Compound; Symmetry; Case; Method; Remark; Result
Cs4La7Th5Ge10Se14; P1, no. 1; -; DFT (r2SCAN); -; magnetization M 0.00 μB/atom
K4LiCuAs2; C2/m; -; hybrid DFT (HSE06); -; "calculated smallest direct gap 1.82 eV; calculated band gap including spin-orbit coupling 1.58 eV"
BaV10O15; Cmce, no. 64; -; r2SCAN+U; -; "ρ_calc 5.24 g/cm^3; energy relative to competing phases -23 meV atom⁻¹"
Ni6RhZn3Ga2 (02-1); P1, no. 1; NM calculation; DFT (r2SCAN); -; γ_surf 1.70 J m⁻²
V7Te; Pm-3, no. 200; -; DFT (r2SCAN); -; "maximum atomic magnetic moment μ_max 0.66 μB; saturation magnetization 0.05 T; absolute spin polarisation at the Fermi level 15 %; FM stabilisation energy against the most favourable competing order 16 meV per magnetic atom"
Ba2AsCl (0001); R-3m, no. 166; -; HSE06, as a correction to r2SCAN+rVV10; about 0.6 eV less on a face of like energy; "HSE06-calculated ionization energy (IE) 4.20 eV; HSE06 electron affinity of the most stable surface 2.51 eV"
SrMgPd (001); Pnma, no. 62; -; DFT (r2SCAN); -; vacuum work function 2.53 eV
KTaO2; P63/mmc, no. 194; -; HSEsol; -; calculated energy band gap 1.98 eV
Co3NiAlSi3; Pm, no. 6; -; DFT (r2SCAN); the magnetic order is undecided; magnetization M 0.18 μB/atom
Ca3SiO (11-20); R-3m, no. 166; -; DFT (r2SCAN); -; ionization energy 2.01 eV
SrPdAs; P63/mmc; -; r2SCAN+rVV10; -; "ρ_calc 6.37 g/cm^3; energy relative to competing phases 6 meV atom⁻¹; cohesive energy of the solid 4.22 eV/atom; DOS at the Fermi level 0.61 per eV per atom"
arsenious sulfide; R-3m, no. 166; -; vdW-DF-cx; -; magnetization M 0.00 μB/atom